Simulation summary

formula & symmetry & system & functional & near-Fermi-level density of states (DOS, window half-width ≈ 0.2 eV) [states/eV per atom] \\
\hline
PtHfSe3Te & No. 156 & +2% biaxial strain in the (0001) plane & TPSS & 0.201 \\